Computed values

Q: What does r²SCAN give for Sr2In7Ge (P-4m2)?
A: The imaginary part of the interband dielectric function at 3 eV is 16 and the imaginary part of the interband dielectric function at 5 eV is 3.6.

Task: estimate the r²SCAN result for SrCaAl (Cmcm).
Answer: imaginary part of the interband dielectric function at 3 eV 3.8 and imaginary part of the interband dielectric function at 5 eV 3.4

Q: What does r²SCAN give for LaIrAl (Pnma)?
A: The imaginary part of the interband dielectric function at 0.5 eV is 50, the imaginary part of the interband dielectric function at 0.75 eV is 24, the imaginary part of the interband dielectric function at 1 eV is 19, the imaginary part of the interband dielectric function at 1.25 eV is 21, the imaginary part of the interband dielectric function at 1.5 eV is 22 and the imaginary part of the interband dielectric function at 2 eV is 19.

Q: What does r²SCAN give for Pd3AuAl4 (R3)?
A: The imaginary part of the interband dielectric function at 3 eV is 18 and the imaginary part of the interband dielectric function at 5 eV is 6.4.